Computed values

[r2SCAN+SOC] AgZn2AlSe4 (space group I-42m, No. 121), valence-band holes: thermopower at 600 K for a doping level of 1e+18 cm⁻³ = 665 μV K⁻¹, thermopower at 600 K for a doping level of 1e+19 cm⁻³ = 468 μV K⁻¹, thermopower at 600 K for a doping level of 1e+20 cm⁻³ = 282 μV K⁻¹, thermopower at 600 K for a doping level of 1e+21 cm⁻³ = 136 μV K⁻¹
[r2SCAN+rVV10] InS (space group P6_3/mmc, No. 194), at 600 K: median heat-carrier speed in the most thermally conductive direction = 1.6 km/s, median phonon scattering time for heat-carrying modes in the direction of best heat conduction = 16 ps
[HSE06+SOC] olivine Mg2GeO4, CB electrons: largest ratio of power factor to scattering time at room temperature = 2.6 ×10¹⁰ W/(m K² s), largest ratio of power factor to scattering time at 600 K = 7.2 ×10¹⁰ W/(m K² s), largest ratio of power factor to scattering time at 900 K = 13 ×10¹⁰ W/(m K² s)
[r²SCAN] CuGaRhO4 (space group P4_122, No. 91): rms vibrational amplitude of copper along a single axis at T = 298 K = 0.105 Å, rms vibrational amplitude of gallium along a single axis at T = 298 K = 0.068 Å, rms vibrational amplitude of rhodium along a single axis at T = 298 K = 0.056 Å, rms vibrational amplitude of oxygen along a single axis at T = 298 K = 0.071 Å